First-principles data

We ran HSE06 on Ca3Zn3BiAs2H3 (space group R3) (on the lattice of Ca3Zn3BiSb2H3) and found that its calculated direct band gap is 1.599 eV.
When Zn2ScPd3 (space group P4/mmm) (on the lattice of Mg2ScPd3) is calculated with PBEsol, the electronic DOS in a window of about ±0.2 eV centered on the Fermi energy is 0.450 states/eV per atom, the orientationally averaged unscreened plasma frequency is 5.326 eV, the intraband plasma frequency ω_p (E ∥ ab) is 5.233 eV, the c-axis unscreened plasma energy is 5.507 eV, the bulk resistivity × MFP, directional mean is 11.38 10⁻¹⁶ Ω m² and the product of resistivity and electron mean free path in the ab plane is 12.60 10⁻¹⁶ Ω m².
We ran PET-OMAD-S+D3(BJ) (machine-learned potential) on TiSi4C5 (space group I-4) and found that its polycrystalline shear modulus in the Voigt-Reuss-Hill approximation is 108.8 GPa, its isotropic Young's modulus in the Voigt–Reuss–Hill (VRH) scheme is 277.5 GPa, its elastic tensor component C11 is 323.1 GPa, its elastic tensor component C12 is 138.5 GPa, its elastic tensor component C13 is 153.7 GPa and its elastic tensor component C33 is 311.1 GPa.
We ran r2SCAN on CuAgAuPd (space group I-4m2, tetragonal) and found that its min. optical phonon freq. at Γ (imag. as negative) is 109.4 1/cm.